First-principles data

* Br6IrKRb2 (space group Fm-3m): HSE06 hybrid DFT maximum phonon frequency at Γ (simulation cell) 225.1 1/cm
* As2PdRb2 (space group Cmcm): DFT (PBEsol) maximum phonon frequency at Γ (simulation cell) 282.8 1/cm